{"compound": "Al3In4P7", "space_group": "No. 160", "method": "SOGGA11", "ΔE_f [eV/atom]": -0.42}
{"compound": "TaHf2N2", "space_group": "No. 160", "method": "GGA-PBEsol", "ΔE_f [eV/atom]": -1.23}
{"compound": "MgCa3", "space_group": "No. 221", "method": "PBEsol+D3(BJ)", "ΔE_f [eV/atom]": -0.01}
{"compound": "NbV2Al", "space_group": "I4/mmm", "method": "TM", "ΔE_f [eV/atom]": -0.12}